Relaxed structures from a DFT study of W on Si's site near the interface of SiO2 on Si3N4

They can include metastable forms and reference structures, such as a clean host or a free molecule. Learned potentials proposed many of the starting structures, and made any amorphous part.

A periodic cell (H11N81O75Si96W, charge +1, net moment 1 μB), relaxed in r2SCAN:
264
Lattice="11.3 0 0 0 11.3 0 0.0291 0.0511 25.4063" pbc="T T T"
O 8.478 8.974 0.122
O 6.297 10.175 0.127
O 9.044 5.913 0.323
N 1.795 6.502 0.324
Si 6.939 8.692 0.29
Si 3.234 9.758 0.29
O 10.591 10.644 0.302
N 10.736 7.889 0.424
Si 9.608 2.248 0.639
O 11.076 2.93 0.835
O 5.038 5.953 0.757
N 4.21 8.405 0.825
N 1.692 9.293 0.853
Si 1.117 1.968 0.961
Si 6.164 4.817 1.05
N 3.779 11.179 1.059
Si 3.501 3.877 1.191
N 8.312 3.117 1.272
Si 5.513 10.957 1.268
O 2.547 2.586 1.352
Si 10.024 6.626 1.4
N 6.272 1.083 1.586
N 5.094 3.541 1.645
N 9.261 0.874 1.801
N 6.641 8.007 1.851
Si 10.638 11.158 1.884
N 11.237 5.515 1.965
Si 1.554 6.14 1.968
Si 7.779 1.62 2.068
N 0.701 0.91 2.205
N 2.751 4.959 2.266
N 7.135 5.307 2.401
Si 5.053 8.471 2.403
Si 1.316 9.21 2.567
Si 5.514 2.204 2.683
Si 8.058 3.917 2.788
N 10.993 9.784 2.829
N 5.213 10.117 2.794
N 9.171 7.112 2.885
Si 3.751 11.063 2.861
Si 7.41 6.943 2.956
H 10.273 9.079 2.955
N 1.502 7.556 3.053
N 7.069 2.587 3.389
Si 11.012 4.615 3.427
H 3.613 6.973 3.49
N 2.393 10.204 3.488
N 4.278 1.327 3.574
N 0.93 3.43 3.676
N 9.522 3.848 3.711
N 4.423 7.533 3.701
Si 0.732 1.707 3.818
Si 2.437 4.251 3.805
H 9.743 1.864 4.078
N 10.487 1.283 4.43
Si 9.681 6.714 4.529
N 11.189 5.992 4.611
N 6.846 7.381 4.582
N 2.455 5.681 4.681
Si 1.365 6.921 4.716
N 1.974 1.148 4.896
N 3.462 3.537 4.97
Si 3.537 1.876 5.097
N 8.458 5.547 5.093
Si 1.908 10.719 5.093
H 7.417 2.468 5.202
Si 5.263 7.22 5.168
Si 9.053 4.012 5.443
N 0.342 10.402 5.654
Si 10.296 0.306 5.768
N 9.293 7.766 5.843
N 8.084 2.702 5.945
Si 3.322 4.999 5.942
Si 7.809 6.834 5.923
N 4.882 5.673 6.013
N 1.871 7.694 6.199
N 3.093 10.138 6.218
N 8.935 10.674 6.26
H 10.888 4.979 6.363
H 5.571 10.679 6.387
N 10.199 4.288 6.637
N 5.086 8.28 6.562
N 4.193 1.534 6.664
Si 3.373 8.521 6.797
Si 9.314 9.077 6.89
Si 4.303 11.128 6.953
N 10.756 0.85 7.296
N 2.283 5.164 7.345
Si 5.807 5.265 7.43
N 7.024 6.544 7.395
Si 0.374 10.634 7.366
Si 7.487 2.48 7.541
N 6.081 3.537 7.634
Si 1.835 6.789 7.736
N 7.718 9.152 7.741
Si 8 10.891 7.744
N 6.813 0.861 7.907
Si 6.351 8.129 7.862
N 10.778 9.282 7.941
N 1.648 0.199 8.137
Si 4.692 2.546 8.081
Si 10.27 3.785 8.236
N 0.605 3.15 8.261
N 3.178 7.681 8.319
Si 0.548 1.487 8.405
N 8.944 2.705 8.495
Si 1.974 4.059 8.619
N 4.234 10.836 8.679
N 4.912 5.536 8.844
N 3.283 3.085 8.872
N 0.589 6.948 8.933
Si 5.68 0.362 9.231
N 8.895 11.163 9.186
Si 0.248 8.603 9.301
Si 4.309 7.009 9.445
Si 2.611 10.958 9.431
N 5.631 8.138 9.467
Si 9.416 1.463 9.594
N 10.233 4.849 9.579
H 5.281 4.974 9.604
N 5.114 1.853 9.7
N 1.705 9.541 9.869
N 11.102 1.269 9.968
H 9.377 4.833 10.114
N 1.723 4.83 10.152
Si 0.254 5.733 10.199
N 6.482 10.638 10.294
Si 3.583 2.291 10.413
N 2.43 0.986 10.663
Si 8.068 11.17 10.678
Si 5.876 9.132 10.85
N 10.906 8.683 10.891
N 8.445 1.574 10.985
N 3.873 6.491 11.039
H 8.797 7.043 11.032
Si 0.659 0.863 11.376
Si 2.934 5.017 11.35
Si 1.178 9.211 11.469
N 3.682 3.473 11.709
N 11.169 6.246 11.833
Si 9.971 7.535 11.765
O 7.048 8.732 11.937
N 4.471 9.174 11.913
N 8.713 10.749 12.238
Si 3.767 7.637 12.325
N 0.952 10.678 12.278
N 2.037 8.008 12.403
Si 9.087 1.166 12.498
N 10.788 1.598 12.602
O 2.232 5.404 12.778
Si 1.152 6.605 12.933
O 5.612 4.736 12.965
Si 7.443 9.933 13.008
N 6.094 11.06 13.037
Si 4.531 3.53 13.26
N 9.605 8.146 13.325
Si 4.61 10.25 13.315
H 10.181 8.958 13.531
O 3.264 11.139 13.525
O 5.412 2.235 13.594
O 8.05 1.632 13.685
N 4.645 7.053 13.775
Si 1.702 10.754 13.804
Si 6.515 1.143 13.962
Si 5.99 5.954 13.96
O 7.446 6.731 13.956
Si 0.114 1.893 14.143
O 1.193 3.087 14.199
O 0.833 6.873 14.514
Si 8.411 7.938 14.537
O 0.915 0.569 14.637
O 3.605 3.73 14.625
O 1.519 9.428 14.68
N 7.567 9.44 14.66
N 4.838 9.552 14.902
O 10.263 2.199 15.218
Si 4.504 7.927 15.264
Si 2.249 3.292 15.425
O 6.127 5.159 15.386
O 6.394 0.533 15.479
Si 1.519 8.02 15.454
Si 6.278 10.193 15.632
O 3.035 7.636 15.859
O 9.134 7.786 15.976
O 2.405 1.878 16.269
O 5.614 7.415 16.367
O 1.547 4.38 16.463
Si 10.234 2.012 16.815
O 10.505 5.785 16.82
Si 6.315 5.988 16.76
O 0.782 8.243 16.87
O 8.719 1.635 17.167
Si 9.309 6.789 17.23
O 6.128 9.967 17.244
O 0.054 0.95 17.283
O 7.832 6.104 17.328
Si 1.664 0.898 17.386
Si 0.227 4.677 17.397
O 1.956 10.574 17.503
O 10.623 3.364 17.583
O 5.507 5.195 17.885
Si 1.19 9.248 18.085
O 4.659 2.81 18.369
Si 7.952 1.8 18.567
Si 5.807 10.777 18.612
O 6.816 0.705 18.703
O 7.248 3.26 18.717
O 9.677 7.489 18.667
O 11.079 9.706 18.748
O 4.358 0.182 18.792
O 2.232 1.579 18.756
Si 5.764 3.913 18.814
O 0.607 5.144 18.897
Si 3.801 1.667 19.136
O 2.048 8.354 19.178
Si 9.963 8.836 19.537
O 9.049 1.44 19.696
O 8.542 9.568 19.751
O 6 9.815 19.913
O 5.57 4.509 20.311
O 3.793 6.534 20.267
Si 0.685 4.967 20.491
Si 2.458 7.455 20.469
O 3.905 2.17 20.683
O 1.777 3.799 20.753
Si 7.339 9.811 20.823
O 1.282 6.419 20.993
O 10.576 8.732 21.057
Si 8.899 0.959 21.232
Si 4.763 5.597 21.181
O 10.602 4.516 21.27
Si 3.057 3.228 21.544
O 7.604 11.29 21.481
O 2.854 8.472 21.683
O 10.168 11.341 21.65
O 8.803 2.405 21.983
O 7.269 8.661 21.966
O 3.8 4.605 22.13
O 5.777 6.485 22.05
Si 10.785 9.937 22.147
Si 9.956 3.48 22.39
O 1.064 10.232 22.428
O 2.575 2.361 22.804
O 11.147 2.449 22.788
Si 6.853 7.379 22.877
Si 2.184 9.194 22.944
O 8.138 6.445 23.225
O 10.112 9.412 23.52
Si 1.207 2.618 23.591
O 9.362 4.271 23.684
O 1.184 4.285 23.848
O 1.355 8.012 23.764
O 3.863 6.795 23.936
O 3.208 9.822 24.041
W 2.445 5.61 24.211
Si 8.372 5.341 24.406
N 6.263 7.819 24.431
H 9.463 1.796 24.685
O 1.292 1.575 24.816
O 3.506 4.328 25.002
O 6.948 4.773 24.982
Si 9.999 9.326 25.121
Si 4.84 7.261 25.17
Si 1.071 8.041 25.381

A periodic cell (H11N81O75Si96W, charge +2), relaxed in r2SCAN:
264
Lattice="11.3 0 0 0 11.3 0 0.0291 0.0511 25.4063" pbc="T T T"
O 6.304 10.155 0.126
O 8.499 8.961 0.169
O 9.041 5.904 0.319
N 1.799 6.446 0.324
Si 6.955 8.68 0.298
Si 3.247 9.738 0.285
O 10.611 10.629 0.289
N 10.752 7.859 0.42
Si 9.605 2.249 0.624
O 5.041 5.92 0.726
O 11.071 2.94 0.832
N 4.208 8.377 0.825
N 1.704 9.261 0.847
Si 1.111 1.98 0.955
Si 6.184 4.798 1.033
N 3.781 11.162 1.049
Si 3.499 3.881 1.239
O 2.546 2.594 1.348
N 8.306 3.111 1.266
Si 5.517 10.943 1.262
Si 10.015 6.609 1.403
N 6.273 1.071 1.573
N 5.096 3.525 1.619
N 9.263 0.867 1.778
N 6.635 7.985 1.85
Si 10.642 11.156 1.87
N 11.233 5.502 1.965
Si 1.536 6.133 2.003
Si 7.78 1.608 2.056
N 0.705 0.907 2.189
N 2.752 4.973 2.289
N 7.132 5.292 2.396
Si 5.053 8.457 2.409
Si 1.314 9.203 2.57
Si 5.516 2.185 2.674
Si 8.055 3.902 2.787
N 10.994 9.778 2.813
N 5.213 10.104 2.787
N 9.168 7.099 2.884
Si 3.751 11.054 2.856
Si 7.407 6.926 2.961
H 10.269 9.082 2.957
N 1.498 7.549 3.058
N 7.066 2.572 3.38
Si 11.005 4.602 3.434
H 3.61 6.962 3.498
N 2.393 10.195 3.481
N 4.275 1.32 3.563
N 0.927 3.42 3.673
N 9.516 3.837 3.712
N 4.421 7.522 3.705
Si 0.733 1.692 3.814
Si 2.425 4.243 3.83
H 9.745 1.855 4.075
N 10.486 1.263 4.415
Si 9.679 6.709 4.534
N 11.187 5.984 4.608
N 6.845 7.365 4.583
N 2.45 5.675 4.696
Si 1.361 6.915 4.735
N 1.977 1.137 4.888
N 3.459 3.529 4.977
Si 3.539 1.865 5.099
N 8.46 5.539 5.099
Si 1.91 10.709 5.094
H 7.411 2.453 5.207
Si 5.262 7.207 5.176
Si 9.048 3.999 5.447
N 0.343 10.391 5.648
Si 10.296 0.295 5.764
N 9.292 7.762 5.842
N 8.081 2.69 5.946
Si 7.811 6.829 5.931
Si 3.323 4.991 5.957
N 4.883 5.662 6.018
N 1.867 7.691 6.208
N 3.097 10.129 6.213
N 8.936 10.666 6.263
H 10.882 4.976 6.37
H 5.573 10.665 6.387
N 10.199 4.278 6.638
N 5.085 8.266 6.567
N 4.197 1.524 6.661
Si 3.372 8.517 6.805
Si 9.315 9.071 6.896
Si 4.308 11.119 6.955
N 10.763 0.846 7.285
N 2.28 5.159 7.352
Si 5.809 5.255 7.439
N 7.024 6.536 7.399
Si 0.377 10.626 7.364
Si 7.485 2.469 7.546
N 6.08 3.529 7.634
Si 1.832 6.784 7.748
N 7.72 9.144 7.742
Si 8.001 10.885 7.75
N 6.812 0.852 7.907
Si 6.355 8.12 7.877
N 10.779 9.277 7.941
N 1.649 0.191 8.135
Si 4.692 2.537 8.085
Si 10.263 3.781 8.245
N 0.599 3.146 8.262
N 3.179 7.674 8.324
Si 0.546 1.478 8.406
N 8.943 2.697 8.496
Si 1.973 4.054 8.628
N 4.233 10.827 8.679
N 4.912 5.529 8.849
N 3.28 3.076 8.87
N 0.585 6.942 8.937
Si 5.68 0.353 9.237
N 8.897 11.16 9.189
Si 0.246 8.599 9.307
Si 2.61 10.953 9.433
Si 4.311 7.002 9.457
N 5.633 8.131 9.474
Si 9.412 1.461 9.603
N 10.228 4.847 9.581
H 5.273 4.962 9.609
N 5.113 1.845 9.699
N 1.705 9.534 9.868
N 11.101 1.264 9.967
H 9.374 4.83 10.121
N 1.721 4.824 10.156
Si 0.252 5.729 10.207
N 6.485 10.629 10.294
Si 3.583 2.286 10.418
N 2.427 0.983 10.66
Si 8.068 11.163 10.686
N 10.906 8.68 10.894
Si 5.878 9.126 10.861
N 8.444 1.569 10.991
N 3.872 6.485 11.045
H 8.798 7.04 11.029
Si 0.658 0.859 11.382
Si 2.934 5.01 11.359
Si 1.18 9.205 11.474
N 3.684 3.468 11.71
N 11.167 6.243 11.835
Si 9.968 7.532 11.77
O 7.053 8.726 11.941
N 4.472 9.169 11.918
N 8.717 10.744 12.242
Si 3.768 7.632 12.334
N 0.956 10.675 12.279
N 2.037 8.001 12.404
Si 9.089 1.162 12.506
N 10.791 1.598 12.605
O 2.228 5.397 12.782
Si 1.15 6.6 12.938
O 5.614 4.734 12.966
Si 7.447 9.927 13.016
N 6.098 11.055 13.04
Si 4.539 3.525 13.263
N 9.603 8.143 13.328
Si 4.613 10.246 13.321
H 10.183 8.951 13.538
O 3.268 11.137 13.525
O 5.418 2.229 13.59
O 8.056 1.625 13.693
N 4.644 7.048 13.782
Si 1.706 10.753 13.808
Si 6.519 1.137 13.967
Si 5.99 5.949 13.966
O 7.446 6.726 13.965
Si 0.12 1.895 14.148
O 1.204 3.084 14.197
O 0.832 6.871 14.518
Si 8.412 7.932 14.542
O 0.916 0.567 14.639
O 3.614 3.726 14.626
O 1.524 9.425 14.68
N 7.57 9.434 14.665
N 4.84 9.547 14.907
O 10.276 2.212 15.228
Si 4.505 7.923 15.271
Si 2.258 3.289 15.425
O 6.121 5.153 15.393
O 6.396 0.528 15.484
Si 1.521 8.018 15.456
Si 6.28 10.188 15.636
O 3.035 7.633 15.866
O 9.143 7.782 15.977
O 2.412 1.877 16.271
O 5.614 7.41 16.375
O 1.56 4.381 16.464
Si 10.249 2.019 16.824
O 10.513 5.779 16.822
Si 6.319 5.983 16.764
O 0.779 8.245 16.87
O 8.733 1.645 17.177
Si 9.314 6.782 17.226
O 6.132 9.962 17.249
O 0.063 0.947 17.288
O 7.839 6.096 17.323
Si 1.672 0.898 17.388
Si 0.243 4.68 17.398
O 1.964 10.573 17.51
O 10.65 3.363 17.605
O 5.526 5.194 17.904
Si 1.188 9.25 18.08
O 4.675 2.807 18.372
Si 7.967 1.793 18.577
Si 5.816 10.774 18.614
O 6.833 0.695 18.711
O 7.264 3.252 18.745
O 9.679 7.483 18.665
O 4.369 0.181 18.802
O 2.243 1.579 18.759
Si 5.781 3.906 18.822
O 11.083 9.707 18.754
O 0.63 5.169 18.896
Si 3.813 1.666 19.135
O 2.038 8.346 19.179
Si 9.964 8.83 19.529
O 9.068 1.423 19.705
O 8.551 9.571 19.754
O 6.004 9.81 19.918
O 3.814 6.539 20.236
O 5.569 4.494 20.327
Si 2.474 7.444 20.449
Si 0.692 4.963 20.483
O 3.915 2.18 20.685
O 1.77 3.781 20.751
Si 7.345 9.812 20.819
O 1.323 6.394 21.03
O 10.576 8.713 21.054
Si 8.909 0.946 21.238
Si 4.774 5.608 21.163
O 10.602 4.522 21.257
Si 3.067 3.243 21.531
O 7.611 11.285 21.491
O 2.877 8.449 21.677
O 10.174 11.325 21.682
O 8.814 2.396 21.987
O 5.778 6.493 22.05
O 7.284 8.663 21.968
O 3.773 4.65 22.126
Si 10.776 9.907 22.15
Si 9.96 3.482 22.371
O 1.056 10.179 22.462
O 2.613 2.397 22.821
O 11.165 2.465 22.773
Si 6.869 7.378 22.864
Si 2.203 9.16 22.933
O 8.149 6.438 23.215
O 10.113 9.36 23.524
Si 1.223 2.64 23.564
O 9.383 4.27 23.677
O 1.204 4.342 23.76
O 1.413 7.923 23.764
O 3.88 6.785 23.924
O 3.215 9.784 24.039
W 2.425 5.673 24.194
Si 8.382 5.333 24.391
N 6.285 7.809 24.43
H 9.473 1.802 24.668
O 1.302 1.618 24.805
O 6.958 4.758 24.963
O 3.382 4.431 25.059
Si 10.009 9.31 25.124
Si 4.87 7.254 25.171
Si 1.077 8.026 25.38

A periodic cell (H11N81O75Si96W, charge -1, net moment 1 μB), relaxed in r2SCAN:
264
Lattice="11.3 0 0 0 11.3 0 0.0291 0.0511 25.4063" pbc="T T T"
O 8.443 8.903 0.001
O 6.313 10.157 0.141
N 1.742 6.441 0.238
Si 6.906 8.645 0.265
Si 3.227 9.732 0.291
O 10.558 10.606 0.337
O 8.96 5.964 0.374
N 10.722 7.886 0.439
Si 9.646 2.208 0.668
N 4.212 8.393 0.829
O 11.117 2.858 0.894
O 5.021 5.984 0.855
N 1.694 9.261 0.866
Si 1.179 1.902 1.004
Si 6.108 4.821 1.103
N 3.786 11.147 1.084
Si 3.51 3.804 1.165
N 8.341 3.081 1.286
Si 5.518 10.925 1.282
Si 10.016 6.628 1.401
O 2.578 2.514 1.525
N 6.275 1.055 1.609
N 9.271 0.838 1.847
N 5.091 3.533 1.752
Si 1.532 6.083 1.859
N 6.663 7.994 1.856
Si 10.643 11.11 1.908
N 11.197 5.484 1.965
Si 7.79 1.589 2.076
N 2.726 4.919 2.226
N 0.705 0.854 2.25
N 7.135 5.282 2.438
Si 5.056 8.434 2.375
Si 1.325 9.163 2.555
Si 5.526 2.175 2.716
Si 8.061 3.887 2.783
N 5.226 10.073 2.81
N 9.177 7.103 2.912
H 10.291 9.02 2.933
N 11.002 9.742 2.866
Si 3.765 11.014 2.873
Si 7.421 6.926 2.951
N 1.499 7.504 3.017
N 7.092 2.549 3.41
Si 11.01 4.593 3.418
H 3.647 6.902 3.452
N 2.402 10.156 3.506
N 4.308 1.264 3.616
N 0.922 3.413 3.706
N 9.52 3.831 3.721
N 4.428 7.495 3.688
Si 0.732 1.689 3.822
Si 2.44 4.226 3.76
H 9.732 1.813 4.052
N 10.488 1.288 4.46
Si 9.692 6.692 4.535
N 11.197 5.967 4.623
N 6.855 7.359 4.593
N 2.468 5.649 4.662
Si 1.379 6.888 4.662
N 1.972 1.124 4.912
N 3.464 3.507 4.949
Si 3.538 1.847 5.087
N 8.477 5.525 5.129
Si 5.267 7.192 5.148
Si 1.908 10.695 5.081
H 7.433 2.448 5.183
Si 9.066 3.984 5.434
N 0.343 10.387 5.665
Si 10.301 0.291 5.77
N 8.085 2.683 5.947
Si 3.325 4.963 5.912
Si 7.815 6.814 5.925
N 9.298 7.748 5.857
N 4.883 5.647 6.012
N 1.885 7.664 6.173
N 3.087 10.12 6.231
H 10.928 4.914 6.322
N 8.937 10.66 6.265
H 5.57 10.66 6.401
N 10.231 4.239 6.621
N 5.086 8.255 6.553
N 4.191 1.517 6.675
Si 3.373 8.497 6.774
Si 9.316 9.061 6.885
Si 4.297 11.111 6.953
N 10.755 0.831 7.308
N 2.29 5.141 7.333
Si 5.806 5.25 7.422
N 7.024 6.527 7.402
Si 0.381 10.619 7.366
Si 7.49 2.468 7.533
N 6.083 3.522 7.643
Si 1.841 6.768 7.706
N 7.716 9.138 7.742
Si 8 10.872 7.738
Si 6.348 8.111 7.844
N 6.82 0.848 7.912
N 10.78 9.271 7.946
N 1.657 0.185 8.137
Si 4.695 2.528 8.074
Si 10.281 3.77 8.221
N 0.615 3.133 8.274
N 3.177 7.662 8.309
Si 0.559 1.471 8.398
N 8.95 2.696 8.49
Si 1.983 4.048 8.609
N 4.241 10.82 8.687
N 4.912 5.52 8.843
N 3.291 3.074 8.874
N 0.598 6.932 8.922
Si 5.686 0.349 9.228
N 8.902 11.141 9.178
Si 0.256 8.584 9.29
Si 4.309 6.995 9.433
Si 2.619 10.942 9.424
N 5.636 8.121 9.46
Si 9.432 1.441 9.565
N 10.24 4.838 9.569
H 5.288 4.962 9.602
N 5.118 1.838 9.704
N 1.713 9.524 9.861
N 11.111 1.245 9.958
N 1.728 4.823 10.144
H 9.385 4.809 10.106
Si 0.261 5.725 10.187
N 6.495 10.626 10.29
Si 3.586 2.277 10.406
N 2.435 0.972 10.659
Si 8.08 11.166 10.669
Si 5.902 9.113 10.835
N 10.912 8.667 10.885
N 8.463 1.569 10.959
N 3.885 6.474 11.037
H 8.805 7.025 11.037
Si 2.935 5.008 11.34
Si 0.67 0.848 11.362
Si 1.185 9.196 11.456
N 3.668 3.459 11.704
N 11.178 6.237 11.832
Si 9.979 7.522 11.766
O 7.083 8.733 11.927
N 4.508 9.144 11.909
N 8.734 10.759 12.236
Si 3.783 7.622 12.32
N 0.967 10.661 12.267
N 2.053 7.997 12.384
Si 9.095 1.181 12.479
N 10.812 1.584 12.582
O 2.231 5.393 12.772
Si 1.164 6.605 12.931
O 5.577 4.717 13.001
Si 7.468 9.938 13.001
N 6.119 11.061 13.013
Si 4.481 3.513 13.269
N 9.606 8.129 13.328
Si 4.658 10.228 13.295
O 3.327 11.129 13.449
H 10.198 8.926 13.548
O 8.009 1.695 13.607
O 5.357 2.217 13.616
N 4.648 7.051 13.784
Si 1.779 10.748 13.758
Si 6.506 1.154 13.934
Si 5.981 5.942 13.98
O 7.44 6.725 13.962
Si 0.093 1.813 14.152
O 0.951 3.16 14.385
O 0.861 6.9 14.512
Si 8.405 7.938 14.542
O 1.101 0.627 14.577
O 3.492 3.708 14.582
O 1.593 9.437 14.65
N 7.574 9.447 14.651
N 4.864 9.561 14.9
O 10.14 1.671 15.142
Si 4.527 7.938 15.27
O 6.128 5.159 15.409
O 6.424 0.546 15.452
Si 2.16 3.358 15.473
Si 1.551 8.046 15.46
Si 6.299 10.212 15.643
O 3.062 7.646 15.873
O 9.114 7.826 15.987
O 2.358 1.97 16.329
O 5.657 7.436 16.355
O 1.59 4.505 16.508
Si 10.151 1.978 16.721
Si 6.342 6.002 16.776
O 10.452 3.526 16.902
O 10.613 5.99 16.911
O 0.804 8.335 16.85
O 8.68 1.654 17.237
Si 0.168 4.689 17.333
O 7.868 6.111 17.32
Si 9.319 6.869 17.274
O 6.159 10.019 17.26
O 0.032 1.147 17.436
Si 1.639 1.002 17.459
O 1.903 10.681 17.469
O 5.508 5.243 17.897
Si 1.203 9.332 18.083
O 4.658 2.844 18.371
Si 7.933 1.869 18.642
Si 5.825 10.818 18.647
O 7.228 3.327 18.736
O 9.614 7.582 18.705
O 11.079 9.749 18.739
O 4.365 0.209 18.78
O 6.807 0.762 18.761
O 2.253 1.617 18.822
Si 5.737 3.964 18.846
O 0.339 4.666 18.91
O 2.147 8.5 19.127
Si 3.827 1.697 19.172
Si 9.975 8.908 19.585
O 9.016 1.566 19.786
O 8.561 9.649 19.811
O 6.027 9.869 19.95
O 5.531 4.56 20.324
O 3.718 6.527 20.295
Si 2.391 7.482 20.402
Si 0.633 4.908 20.499
O 1.113 6.484 20.485
O 3.957 2.185 20.705
O 1.836 3.842 20.729
Si 7.357 9.864 20.892
O 10.624 8.8 21.074
Si 4.697 5.616 21.227
Si 8.938 1.02 21.314
O 10.546 4.472 21.279
O 10.227 0.102 21.613
Si 3.046 3.203 21.581
O 7.638 11.341 21.55
O 2.723 8.427 21.686
O 5.742 6.539 22.013
O 7.25 8.696 22.008
O 8.927 2.397 22.154
O 3.82 4.563 22.17
Si 10.846 10.018 22.163
O 1.121 10.347 22.371
Si 10.043 3.537 22.538
O 2.564 2.293 22.787
O 1.151 5.538 22.853
Si 6.793 7.394 22.901
Si 2.156 9.242 22.955
O 11.295 2.704 23.074
O 8.07 6.449 23.251
O 10.1 9.523 23.505
Si 1.428 2.833 23.849
O 9.338 4.329 23.772
O 1.189 8.255 23.788
O 3.773 6.68 23.968
O 3.233 9.82 24.039
W 2.31 5.304 24.111
N 6.171 7.789 24.438
Si 8.31 5.369 24.456
H 9.495 1.753 24.719
O 1.432 1.52 24.885
O 3.666 4.172 25.023
O 6.906 4.766 25.042
Si 4.72 7.184 25.15
Si 9.986 9.3 25.099
Si 1.074 7.994 25.365
